Simulation summary

| Compound | Symmetry | System | Functional | Remark | Result |
|---|---|---|---|---|---|
| BaSn$_3$ intermetallic | P6$_3$/mmc | r²SCAN geometry | HSE06 + Boltzmann transport with a constant mean free path | the same calculation in r2SCAN missed its lab check; so anisotropic that a polycrystal's value can lie far from the mean | n$_H$(295 K) from the magnitude of the mean Hall coefficient 1.21 ×10²² cm⁻³ |
| gaseous MoMeCl5 | - | - | PBE0-D3(BJ) | - | electric dipole moment 1.97 D; highest occupied molecular orbital (HOMO) energy -8.02 eV; computed E$_{gap}$ (HOMO-LUMO) 2.84 eV; zero-point energy (ZPE) 114.7 kJ/mol; S°(298 K) 436 J/(mol K); harmonic wavenumber of the most intense infrared absorption 408 cm⁻¹ |
| wurtzite AlN with 16.7% Mg and 16.7% Ti on the cation sublattice | - | (0001) monodomain film, in-plane biaxial strain +1%, a single quasi-random Al$_{32}$Mg$_8$Ti$_8$N$_{48}$ configuration | r2SCAN+rVV10 | not checked against measurements | elastic stiffness C$_{11}$ 320 GPa; elastic stiffness C$_{12}$ 131 GPa; elastic stiffness C$_{13}$ 120 GPa; elastic stiffness C$_{33}$ 227 GPa; elastic stiffness C$_{44}$ 108 GPa |
| clean TiN(100) | - | reaction SiMe2(NMe2)2 → SiMe2(NMe2)* + NMe2* (dissociative adsorption), A = 1.16 nm² per surface cell | RPBE//r2SCAN+rVV10 | not checked against measurements | product energy referenced to the separated reactants 1.49 eV |
| amorphous InGaZnO$_4$ | - | O atom (bonded to 2 In and 1 Ga; 3.10 Å from the defect) at an O vacancy holding two H (charge +2; as one H on metal and a hydroxyl; the missing O was bonded to 3 In and 1 Zn; nearest metals In at 1.8 Å, Zn at 2.0 Å, In at 2.4 Å, In at 2.6 Å and Ga at 3.5 Å) | r²SCAN | such values missed their lab check; a learned potential made the glass; includes a lasting rearrangement of the glass | ¹⁷O quadrupolar coupling constant C_Q 5.82 MHz; electric field gradient asymmetry parameter 0.09 |
| water attack on cluster-modeled GaP (GaCl$_2$(H$_2$O)-PH$_2$) with Ga-P bond rupture in aqueous solution | - | hydrolysis in pure water, 3 additional explicit water molecules | ωB97M-V/SMD//B3LYP-D4 | this method missed its lab check; the metal has fewer neighbors than in many solids, so may react far more easily than its film; the metal may hold too few waters; ωB97M-V's barriers on metals are below measured ones | electronic part (gas phase) of the Gibbs activation barrier at 25 °C 67.2 kJ/mol; implicit solvation contribution to the free energy barrier at 25 °C 3.0 kJ/mol; zero-point energy contribution to the Gibbs free energy of activation at 25 °C -10.3 kJ/mol; thermal enthalpy correction to ΔG‡ (excluding ZPE) at 25 °C -3.6 kJ/mol; ΔG‡ − ΔH‡ at 25 °C (entropic term, −TΔS‡) 7.5 kJ/mol |
| m-HfO$_2$ | - | N$_{i}$–Sn$_{Hf}$ center, charge -3, on the O site with 3 Hf at 2.04 to 2.14 Å, atom: O with 2 Hf at 2.03 Å, 1 Sn at 2.04 Å, 1 O at 2.41 Å and 1 N at 2.45 Å, 2.0 Å from the defect | r²SCAN | - | ground-state Bader charge of O -1.27 e; change in O Bader charge relative to the perfect crystal 0.02 e |
| polar orthorhombic (Pca21) ZrO2 with Y on 6.25% of the cation sites and compensating vacancies on 1.56% of the O sites | - | (111) film at +2% biaxial strain, one quasi-random Zr30Y2O63 cell, lowest unconstrained path found for polarization reversal in 32 formula units | r2SCAN+rVV10 | - | transition-state cell volume normalised by the number of cation sites 34.86 Å³; computed band gap (at the transition state) 4.0 eV |